Computed values

Q: What does dielectric-dependent r²SCAN hybrid on r²SCAN geometries give for interstitial helium at an a-type threading edge dislocation (TED) in hexagonal silicon carbide (No. 186) (4H stacking, [0001] line with b = 1/3⟨11-20⟩, glide on (1-100), lowest-energy reconstruction found for the core, single defect per 10.1 Å length of dislocation) (remark: the same calculation in r2SCAN missed its lab check in Si; may not be converged with the cell's size; a better reconstructed core would probably bind less)?
A: The binding energy to the dislocation (positive if they attract, charge 0) is 1.55 eV.